Calculated properties

DFT (r2SCAN) predicts that Cs2EuO12P4 (I-4) has an E(VB) − E(VB−1) in the spin channel of the valence-band maximum of 0.02 eV.
DFT (r2SCAN) predicts that Ba4H14Mg3 (P-62m) has a VB1–VB2 splitting of 0.78 eV.
r2SCAN+rVV10 predicts that As2Cs2V (Ibam) has an average Bader volume per Cs atom of 40.0 Å³, an average Bader volume per V atom of 12.8 Å³ and an average Bader volume per As atom of 41.5 Å³.
DFT (r2SCAN) gives WFeCo (Imma) a reflectivity for light of wavelength 450 nm of 56 %, a reflectivity for light of wavelength 550 nm of 58 %, a reflectivity for light of wavelength 633 nm of 56 % and a reflectivity for light of wavelength 650 nm of 56 %.
r2SCAN+U predicts that CuMg(SeO3)2 (C2/m) has an antiferromagnetic-to-paramagnetic transition temperature of 10 K, a mean-field ordering temperature of 53 K, a Weiss temperature θW of -53 K, a spin-wave bandwidth of 27 meV and a spin-wave velocity along the fastest direction of 21 km/s.
r2SCAN+U predicts that Cs2RbMo3F12 (R-3m) has a F 2p orbital occupancy per atom of 5.7 and a normalized first moment of the occupied F 2p projected density of states about the VBM of -4.50 eV.
DFT (r2SCAN) gives PPtRh (Pcca) a perceptual lightness L* of 76, an a* of 1, a CIELAB b* of 3 and a C* value in CIELAB color space of 3.
DFT (r2SCAN) gives Sr3Zn2Al9 (Immm) a perceptual lightness L* of 83, an a* of 1, a CIELAB b* of -1 and a C* value in CIELAB color space of 1.
r2SCAN+U predicts that CaMnO6Te (P312) has an E(VB) − E(VB−1) in the spin channel of the valence-band maximum of 0.01 eV.
DFT (r2SCAN) predicts that Pt2Ag3 (R-3m) has a total DOS at the Fermi energy calculated with SOC of 0.38 per eV per atom.
r2SCAN+U gives Mn2O15P5 (P2/c) a P–O nearest-neighbor distance of 1.48 angstrom and a Mn–O nearest-neighbor distance of 1.97 angstrom.
r2SCAN+rVV10 shifted to the HSE06 gap gives BrFK (I4/mmm) a long-wavelength limit of the optical refractive index n∞ of 1.76, a high-frequency dielectric constant of 3.11, an index of refraction at 589 nm of 1.82, an optical birefringence (λ → ∞) of 0.626, a birefringence (λ = 589 nm) of 0.733 and a direct absorption edge (α = 1 μm⁻¹) of 4.66 eV.